DFT results

superlattice of alternating (111) layers of perovskite SrTiO3 and CaZrO3, 2/2 cation-layer stacking, stress-free | PBEsol (remark: not checked against measurements) | energy relative to 0.5 perovskite SrTiO3 + 0.5 perovskite CaZrO3 106.0 meV per formula unit